Computed values

At the r²SCAN+rVV10 level, an α-In2Se3/α-In2Se3 bilayer (top layer fourfold side down, bottom layer fourfold side up) undergoing interlayer translation from AcBbA BcCaB to AcBbA CaAbC (sites lettered from the bottom, anions in capitals) (remark: not checked against measurements) shows a magnitude of the electrostatic potential step across a lone α-In2Se3 layer on this lattice of 1.364 V, a 2D elastic stiffness constant C11 of the monolayer of 75.8 N/m and a 2D elastic stiffness constant C12 of the monolayer of 30.2 N/m.